Calculated properties

At the r²SCAN level, a substitutional Si impurity at the In site in ordered In<sub>0.5</sub>Al<sub>0.5</sub>P (space group #115) shows a Q<sub>Bader</sub>(Si), q = +1 of 1.96 e.
At the r²SCAN+rVV10 level, a top Si atom (originally bonded to 3 N and 1 F) carrying 1 Me2amd (the surface has 1 F fewer; Me2amd = N,N'-dimethylacetamidinate) on β-Si<sub>3</sub>N<sub>4</sub>(0001) surface terminated with 6.0 F and 6.0 NH per nm² (lateral cell area of 1.50 nm²) shows a Bader charge on Si of 3.21 e, a summed ligand Bader charge of -0.74 e, a Δz of the Si atom (positive outward) of 0.10 angstrom, a shortest bond length between the Si atom and the surface of 1.70 angstrom and a remaining surface coordination of the Si atom, ligands excluded of 3.